| Formula | Case | Method | Remark | Result |
|---|---|---|---|---|
| near-interface O vacancy with both H and F added, for a-HfO$_2$ on a-InGaZnO$_4$ | 5.7 Å into the amorphous HfO2 from interface 1 | HSE06 | one site in one model; a lower structure may be missing; not checked against measurements | binding energy of H and F relative to the free atoms (positive = bound), charge +2 in initial and final configurations 7.66 eV; binding energy (positive if bound) relative to free H and F atoms, Fermi level at the VBM of amorphous InGaZnO$_4$ 7.66 eV; binding energy relative to a free H atom and a free F atom (positive if bound), Fermi level at mid-gap of amorphous InGaZnO$_4$ 7.66 eV; binding energy of one H and one F atom with respect to free atoms, positive for bound, Fermi level at the amorphous InGaZnO$_4$ conduction-band edge 7.66 eV |
| O vacancy with added H and F near the interface of amorphous Al2O3 on β-Ga2O3(-201) | 1.1 Å into the β-Ga2O3 from interface 1 | HSE06 | one site in one model; its depth differs with its charge; not checked against measurements | binding energy of H and F relative to the free atoms (positive = bound), charge +2 in initial and final configurations 8.46 eV; binding energy (positive if bound) relative to a free H atom and a free F atom (Fermi level at the VBM of β-Ga2O3) 8.46 eV; binding energy (positive if bound) relative to a free H atom and a free F atom (Fermi level at mid-gap of β-Ga2O3) 8.46 eV; binding energy (positive if bound) relative to a free H atom and a free F atom (Fermi level at the CBM of β-Ga2O3) 4.83 eV |